{"formula": "CaAl2S4", "sg": "#87", "xc": "DFT (r2SCAN)", "mean atomic volume [Å³ per atom]": 23.9}